Computed values

Calculations on outward H diffusion at the Al-terminated (110) surface of γ-TiAl (indices of the four-atom cell, the most weakly bound atom of an adsorbed layer of 10.2 H atoms/nm² (7 per cell), with the others left on the surface, from its most stable site 2.15 to 5 Å deep to that up to 2.15 Å deep, no tunneling) with r2SCAN+rVV10 + harmonic transition-state theory on rescaled rev-vdW-DF2 geometries and vibrations (remark: not checked against measurements; the slab may have a lower magnetic state) yield a lg(k/s⁻¹) at 200 °C of 5.9, a lg(k/s⁻¹) at 300 °C of 7.1 and a lg(k/s⁻¹) at 400 °C of 8.0. Calculations on the gas-phase dissociative electron attachment e⁻ + CoCp(CO)(NMe3) → CoCp(NMe3)⁻ (as loosely held pieces) + CO with PBE0-D3(BJ)//ωB97X-D3(BJ) (remark: not checked against measurements; a ground state's spin is unsure) yield a thermochemical onset at 0 K of 1.77 eV.